Computed values

r2SCAN meta-GGA predicts that Nb₁₁Ti (Cmmm, orthorhombic) (-2% uniaxial strain along [100]) has a calculated bandgap of 0.00 eV. HSE06 hybrid DFT gives GaSb (P4₂/mnm, tetragonal) a calculated bandgap of 0.71 eV. Experiment gives GaSb (F-43m) a band gap of 0.67 eV (direct). HSE06 hybrid DFT gives Zr3TaMo8 (R3m) a calculated bandgap of 0.00 eV. HSE06 hybrid DFT predicts that Ba₂CuS₆U (Fm3̄m, cubic) has a calculated bandgap of 0.00 eV.